Computed values

trirutile cobalt tantalate, 300 K
functional: r2SCAN+U
frequency at 50% cumulative lattice thermal conductivity for 100 nm grains: 92 cm⁻¹
frequency at 90% cumulative lattice thermal conductivity for 100 nm grains: 284 cm⁻¹

MgSrGe (P4/nmm), 300 K
functional: DFT (r2SCAN)
frequency at 50% cumulative lattice thermal conductivity for 100 nm grains: 82 cm⁻¹
frequency at 90% cumulative lattice thermal conductivity for 100 nm grains: 143 cm⁻¹